DFT results

At the r2SCAN meta-GGA level, La2Rh3PdIn2 (space group P3m1) shows a ρ × λ (worst axis) of 32.2 ×10⁻¹⁶ Ω m².

According to r2SCAN+rVV10, Bi$_{2}$AuF$_{12}$ (space group P-1) has a hull distance of 78 meV per atom, a cohesive energy of 3.10 eV/atom, a crystallographic density D$_{x}$ of 6.46 g/cc and a spin-orbit-corrected formation energy per atom of -1.726 eV/atom.

At the r2SCAN+U level, Rb2BaFeO4 (space group I-4) shows an average electron effective mass of 5.20 m₀.

At the r2SCAN+rVV10 shifted to the HSE06 gap level, Fr$_{2}$CaI$_{2}$Cl$_{2}$ (space group I4/mmm) shows a direct absorption edge (α = 1 μm⁻¹) of 5.25 eV, a theoretical optical absorption onset relative to E$_{g}$ of 0.05 eV, a direct absorption edge (α = 10 μm⁻¹) of 5.70 eV, an optical absorption coefficient for vertical transitions at a wavelength of 589 nm of 0.00 per μm and an ideal solar cell efficiency for a 0.5 μm thick absorber with direct absorption only of 0.0 %.

According to r2SCAN meta-GGA, Sc$_{3}$PdAg$_{2}$ (space group P4/mmm) has a bulk elastic modulus of 98 GPa.

According to r2SCAN meta-GGA, Pd$_{6}$CuZn$_{2}$ (space group Fmmm) has a reflectivity at 450 nm of 53 %, a reflectivity at 550 nm of 59 %, a reflectivity at 633 nm of 63 % and a reflectivity at 650 nm of 64 %.

At the r2SCAN meta-GGA level, Hf$_{4}$MnRu$_{3}$ (space group P4/mmm) shows a density of states at the Fermi energy of 0.42 per eV per atom.

At the r2SCAN meta-GGA level, K$_{2}$Li$_{2}$CeS$_{4}$ (space group C2/m) shows a cell volume per atom of 23.6 Å3/atom.

According to r2SCAN+rVV10, AuY4Te3 (space group Cmmm) has a reflectivity at 450 nm of 27 %, a reflectivity at 550 nm of 30 %, a reflectivity at 633 nm of 32 % and a reflectivity at 650 nm of 32 %.

According to r2SCAN meta-GGA, La$_{3}$Ni$_{6}$Zn$_{2}$ (space group Im-3m) has an imaginary dielectric function ε$_{2}$ (interband only) at 3 eV of 14 and an imaginary dielectric function ε$_{2}$ (interband only) at 5 eV of 8.1.

At the r2SCAN+rVV10 level, Y2AgAuS4 (space group P-6m2) shows an average electron effective mass of 0.68 m₀.

At the r2SCAN+rVV10 level, Na$_{3}$TlCe$_{2}$Se$_{6}$ (space group C2/m) shows a 4p orbital population per Se atom (occupied states) of 4.7 and a centroid of the occupied Se 4p PDOS (E$_{F}$ = 0) of -2.31 eV.

At the r2SCAN meta-GGA level, Y$_{2}$MgGe$_{2}$ (space group P4/mbm) shows an unscreened free-carrier plasma energy ħω_p of 2.69 eV, a minimum Drude plasma frequency over polarization directions of 2.35 eV, an energy of the lowest plasmon mode of 14.73 eV, an opaque-surface solar absorptance α$_{sol}$ of 54 %, a light transmittance τ$_{v}$ of a 10 nm layer of 22 % and a hyperbolic spectral bandwidth Δ(ħω) of 0.00 eV.

According to r2SCAN shifted to the HSE06 gap, Mg$_{4}$Nb$_{2}$O$_{9}$ (space group P-3c1) has an ordinary refractive index at 589 nm of 2.03 and a refractive index along the c axis at 589 nm of 1.95.

At the r2SCAN meta-GGA level, Na$_{2}$InAcF$_{8}$ (space group P2/m) shows an average electron effective mass of 0.66 m₀.

According to r2SCAN meta-GGA, Sc$_{2}$Mg (space group P-3m1) has a magnetic moment per atom of 0.43 μB/atom.

According to r2SCAN+rVV10, TlPdPS$_{4}$ (space group I4/mcm) has a cell volume per atom of 26.7 Å3/atom.

According to r2SCAN+rVV10, AgBiSe$_{2}$ (space group P-3m1) has a splitting of the top two valence bands of 0.96 eV.

At the r2SCAN meta-GGA level, Zr3OsCu (space group Cmcm) shows a 4d orbital population per Zr atom (occupied states) of 3.1, a centroid of the occupied Zr 4d PDOS (E$_{F}$ = 0) of -2.08 eV, a 5d orbital population per Os atom (occupied states) of 7.1, a centroid of the occupied Os 5d PDOS (E$_{F}$ = 0) of -2.75 eV, a 3d orbital population per Cu atom (occupied states) of 9.7 and a centroid of the occupied Cu 3d PDOS (E$_{F}$ = 0) of -3.41 eV.

At the r2SCAN meta-GGA level, Cs$_{2}$Sn(PO$_{4}$)$_{2}$ (space group P-3) shows a r2SCAN band gap without spin-orbit coupling of 4.65 eV.

According to r2SCAN meta-GGA, La$_{2}$Pt$_{6}$Sn (space group C2/m) has an absorption cross section per unit volume of a small sphere in water from 400 to 700 nm of 15 μm²/μm³ and an absorption cross section per unit volume of a small sphere in water from 700 to 1350 nm of 4.3 μm²/μm³.

At the r2SCAN meta-GGA level, ScRhSn (space group P63/mmc) shows an absorption cross section per unit volume of a small sphere in water from 400 to 700 nm of 16 μm²/μm³ and an absorption cross section per unit volume of a small sphere in water from 700 to 1350 nm of 7.5 μm²/μm³.

According to r2SCAN+rVV10, Sn$_{2}$P$_{2}$Se$_{6}$ (space group Pc) has a d$_{NN}$(P–Se) of 2.18 Å and a d$_{NN}$(Sn–Se) of 2.84 Å.

According to r2SCAN+rVV10, TlBr$_{5}$ (space group Cm) has an average electron effective mass of 1.40 m₀.